r2SCAN+rVV10 run on single Ru atom on a free-standing 1H-MoS2 sheet one layer thick, with one S vacancy on its upper face, stretched 4% biaxially (remark: not checked against measurements; from below, a trap on the path costs more to leave) finished: through-layer migration barrier for an atom landing on the upper face, relative to its landing site = 2.41 eV, Ea for penetration of the sheet from below, from the landing site = 0.67 eV
HSE06+rVV10 on r2SCAN+rVV10 geometries run on Ni adatom on free-standing graphene with a hexavacancy (one six-membered ring missing) whose 6 rim atoms are replaced by O (remark: not checked against measurements; the saddle is unconfirmed; assumes that the spin changes freely) finished: through-sheet diffusion barrier from where the atom lands = 0.66 eV, ΔE‡ for passage through the sheet from the most stable site = 0.70 eV
rev-vdW-DF2 on r2SCAN+rVV10 geometries run on one Fe adatom on free-standing monolayer 1H-MoS2 with three vacant S columns around one ring (remark: not checked against measurements; assumes that the spin changes freely; leaving the opening costs more) finished: through-sheet diffusion barrier from where the atom lands = 0.90 eV
rev-vdW-DF2 on r2SCAN+rVV10 geometries run on one Pb atom on free-standing graphene with a divacancy (remark: not checked against measurements; a trap on the path costs more to leave; the highest hop lies on one face, not in the crossing; leaving the opening costs more) finished: through-sheet diffusion barrier from where the atom lands = 0.43 eV
RPBE-D3(0) on r2SCAN+rVV10 geometries run on defect-free freestanding graphene with one O atom on it (remark: r2SCAN+rVV10 missed the one such barrier measured; bonds of the sheet break open; the atom probably desorbs more easily than it passes; partly strain, at r2SCAN+rVV10's lattice constant) finished: permeation barrier across the sheet relative to the landing site = 5.23 eV
HSE06+rVV10 on r2SCAN+rVV10 geometries run on single Hf atom on freestanding 1T-PtS2 monolayer with two S vacancies at nearest sites on opposite faces (remark: not checked against measurements; may not be converged; the empty opening is metastable; a trap on the path costs more to leave; leaving the opening costs more) finished: through-sheet diffusion barrier from where the atom lands = 0.36 eV
RPBE on rev-vdW-DF2 geometries run on one Pb atom on a free-standing pristine TaS2 monolayer with the trigonal prismatic 1H structure (remark: not checked against measurements) finished: through-sheet diffusion barrier from where the atom lands = 6.47 eV
RPBE on rev-vdW-DF2 geometries run on one Cr atom on a substrate-free 1H-NbS2 single layer with an isolated S vacancy in the upper atomic plane of S (remark: not checked against measurements; assumes that the spin changes freely) finished: through-layer migration barrier for an atom landing on the upper face, relative to its landing site = 1.96 eV, Ea for penetration of the sheet from below, from the landing site = 1.95 eV
RPBE on r2SCAN+rVV10 geometries run on one palladium atom on an unsupported 1H-MoS2 monolayer with two neighbouring sulfur vacancies on the upper side (remark: not checked against measurements) finished: through-layer migration barrier for an atom landing on the upper face, relative to its landing site = 4.85 eV, Ea for penetration of the sheet from below, from the landing site = 3.33 eV
r2SCAN+rVV10 run on single Sb atom on freestanding monolayer h-BN with a tetravacancy (one N and its three nearest neighbours missing) (remark: not checked against measurements; the top is a crossing of two electronic states; assumes that the spin changes freely; leaving the opening costs more) finished: through-sheet diffusion barrier from where the atom lands = 0.07 eV
r2SCAN+rVV10 run on single Co atom on freestanding monolayer 1H-MoSe2 with one Mo and three adjacent Se atoms removed from the upper face (remark: not checked against measurements; the atom falls into the opening, which then holds it; a hop in from further out wasn't calculated; leaving the opening costs more) finished: through-layer migration barrier for an atom landing on the upper face, relative to its landing site = 0.00 eV, Ea for penetration of the sheet from below, from the landing site = 0.00 eV
RPBE on r2SCAN+rVV10 geometries run on free-standing monolayer 1H-MoS2 with a 21.8°, Mo-Mo-bonded 5-7 tilt boundary and one adsorbed W atom (remark: not checked against measurements; a trap on the path costs more to leave; leaving the opening costs more) finished: through-sheet diffusion barrier from where the atom lands = 0.50 eV
rev-vdW-DF2 on r2SCAN+rVV10 geometries run on single Ni atom on freestanding 1T-ZrS2 monolayer with one S vacancy in the top S layer (remark: not checked against measurements) finished: through-layer migration barrier for an atom landing on the upper face, relative to its landing site = 1.27 eV, Ea for penetration of the sheet from below, from the landing site = 1.92 eV
RPBE on r2SCAN+rVV10 geometries run on one Bi atom on a substrate-free 1H-MoSe2 single layer with an isolated Se vacancy in the upper atomic plane of Se (remark: not checked against measurements; the saddle is unconfirmed) finished: through-layer migration barrier for an atom landing on the upper face, relative to its landing site = 6.67 eV, Ea for penetration of the sheet from below, from the landing site = 4.40 eV
rev-vdW-DF2 on r2SCAN+rVV10 geometries run on one In atom on free-standing graphene with a divacancy whose 4 rim atoms are replaced by N (remark: not checked against measurements; leaving the opening costs more) finished: through-sheet diffusion barrier from where the atom lands = 1.44 eV
r2SCAN+rVV10 run on one Ag atom on a free-standing trigonal-prismatic (1H) WS2 monolayer with two adjacent S top-bottom pairs missing (remark: not checked against measurements) finished: through-sheet diffusion barrier from where the atom lands = 3.36 eV
rev-vdW-DF2 on r2SCAN+rVV10 geometries run on Pt adatom on free-standing 1H-MoS2 monolayer with a Mo monovacancy (remark: not checked against measurements; a trap on the path costs more to leave; leaving the opening costs more) finished: through-sheet diffusion barrier from where the atom lands = 0.00 eV
RPBE on r2SCAN+rVV10 geometries run on single K atom on freestanding 1T-HfS2 monolayer with one S vacancy in the top S layer (remark: not checked against measurements) finished: through-layer migration barrier for an atom landing on the upper face, relative to its landing site = 4.51 eV, Ea for penetration of the sheet from below, from the landing site = 4.52 eV
r2SCAN+rVV10 run on one Fe atom on free-standing monolayer 1H-WSe2 with one W vacancy (remark: not checked against measurements; the atom falls into the opening, which then holds it; leaving the opening costs more) finished: through-layer migration barrier for an atom landing on the upper face, relative to its landing site = 0.00 eV, Ea for penetration of the sheet from below, from the landing site = 0.00 eV
rev-vdW-DF2 on r2SCAN+rVV10 geometries run on one Sr atom on free-standing monolayer 1H-WS2 with two S vacancies, one in each face and as close as they can be (remark: not checked against measurements) finished: through-sheet diffusion barrier from where the atom lands = 8.33 eV
HSE06+rVV10 on r2SCAN+rVV10 geometries run on one Pt adatom on freestanding perfect h-BN monolayer with the in-plane lattice expanded by 4% biaxially (remark: not checked against measurements) finished: through-sheet diffusion barrier from where the atom lands = 4.86 eV
HSE06+rVV10 on r2SCAN+rVV10 geometries run on single Ni atom on freestanding monolayer 1H-WS2 with one W and three adjacent S atoms removed from the upper face (remark: not checked against measurements; assumes that the spin changes freely; leaving the opening costs more) finished: through-layer migration barrier for an atom landing on the upper face, relative to its landing site = 0.04 eV, Ea for penetration of the sheet from below, from the landing site = 0.15 eV
r2SCAN+rVV10 on rev-vdW-DF2 geometries run on one Sn atom on a substrate-free 1H-NbS2 single layer with an isolated S vacancy in the upper atomic plane of S (remark: not checked against measurements; noisy, as this method makes the sheet falsely magnetic) finished: through-layer migration barrier for an atom landing on the upper face, relative to its landing site = 4.27 eV, Ea for penetration of the sheet from below, from the landing site = 4.21 eV
rev-vdW-DF2 on r2SCAN+rVV10 geometries run on one Cu atom on free-standing monolayer 1H-MoSe2 with two neighbouring empty Se columns (remark: not checked against measurements; leaving the opening costs more) finished: through-sheet diffusion barrier from where the atom lands = 1.10 eV
HSE06+rVV10 on r2SCAN+rVV10 geometries run on one Rh atom on free-standing monolayer h-BN with a 21.8° tilt boundary of pentagons and heptagons, with B-B bonds (remark: not checked against measurements) finished: through-layer migration barrier for an atom landing on the upper face, relative to its landing site = 3.45 eV, Ea for penetration of the sheet from below, from the landing site = 3.12 eV
rev-vdW-DF2 on r2SCAN+rVV10 geometries run on one Pt atom on freestanding graphene containing a 55-77 Stone-Wales defect (remark: not checked against measurements; assumes that the spin changes freely) finished: through-sheet diffusion barrier from where the atom lands = 4.11 eV
rev-vdW-DF2 on r2SCAN+rVV10 geometries run on one Mo atom on free-standing monolayer 1H-MoTe2 with one Mo vacancy (remark: not checked against measurements; a trap on the path costs more to leave; leaving the opening costs more) finished: through-sheet diffusion barrier from where the atom lands = 0.36 eV
r2SCAN+rVV10 run on one Ga atom on free-standing monolayer 1H-WSe2 with a vacancy of one W and all its six Se neighbours (remark: not checked against measurements; the empty opening is metastable; the atom falls into the opening, which then holds it; leaving the opening costs more) finished: through-sheet diffusion barrier from where the atom lands = 0.00 eV
HSE06+rVV10 on r2SCAN+rVV10 geometries run on Ni (single atom) / free-standing pristine 1L 1T-HfSe2 (remark: not checked against measurements; may not be converged) finished: through-sheet diffusion barrier from where the atom lands = 1.94 eV
HSE06+rVV10 on r2SCAN+rVV10 geometries run on free-standing monolayer 1H-MoS2 with a 21.8°, S-S-bonded 5-7 tilt boundary and one adsorbed Cr atom (remark: not checked against measurements; a trap on the path costs more to leave; assumes that the spin changes freely; leaving the opening costs more) finished: through-sheet diffusion barrier from where the atom lands = 0.22 eV
HSE06+rVV10 on r2SCAN+rVV10 geometries run on single Ag atom on free-standing graphene with a double vacancy in its 555-777 reconstruction (remark: not checked against measurements) finished: through-sheet diffusion barrier from where the atom lands = 6.39 eV
r2SCAN+rVV10 run on one Cd atom on free-standing monolayer 1H-WSe2 with one Se vacancy in the upper face (remark: not checked against measurements) finished: through-layer migration barrier for an atom landing on the upper face, relative to its landing site = 5.25 eV, Ea for penetration of the sheet from below, from the landing site = 5.06 eV